{"formula": "Sc3In3Ga2BAl3N12", "sg": "P3, no. 143", "xc": "DFT (r2SCAN)", "hole effective mass (harmonic mean over directions) [m_0]": 0.800, "enthalpy of mixing ΔH_mix from the P31m end members Sc3Ga5BAl3N12 and Sc3In5BAl3N12 [meV/atom]": 9.070}